Calculated properties

Ga6In7BiAg14O28 (P-3, #147) by r2SCANh => bandgap calculated with spin–orbit coupling (SOC) 1.65 eV, density ρ 7.37 g/cm³, energy relative to competing phases 53 meV/atom
KRh14Te2 (P4/mmm) by r2SCAN+rVV10 => bulk elastic modulus 112 GPa
Sn8AlIn14Zn8GdSb32 (P-4, #81) by r2SCAN+rVV10 => E_f -0.14 eV atom⁻¹
In8Pd21V3 (Fm-3m, #225) by r2SCAN => density ρ 10.72 g/cm³, cohesive energy E_c 4.17 eV atom⁻¹, DOS(E_F) 0.445 per eV per atom
BaCaU2Pt4 (P2/c) by r2SCAN => max. atomic moment 2.20 μB, magnetization 0.00 T, abs((N_↑ − N_↓)/(N_↑ + N_↓)) at E_F 0.00 %, magnetic energy difference ΔE = E_other − E_FM (lowest-energy other order) -20 meV per magnetic atom
TaBe3N3 (P-6m2, #187) by r2SCAN => mean atomic volume 7.9 Å3/atom
Zn3MgTe4 (P-43m, #215) by r2SCAN => magnetic moment 0.00 μB/atom
Ni2Co10Ta3Ge (Fmmm, #69) by r2SCAN => modulus of rigidity (G) 82 GPa, modulus of elasticity in tension 220 GPa
Zn2Nb7C6 (R-3m, #166) by PBEsol => mean atomic volume 12.5 Å3/atom
NbTlB (Cmcm) by r2SCAN => E_f -0.23 eV atom⁻¹
Li2CuO2 (Immm), (013) surface by r2SCAN+U => surface energy σ 0.88 J/m^2
AcCl3 (P6_3/m, #176) by r2SCAN+rVV10 => magnetic moment 0.00 μB/atom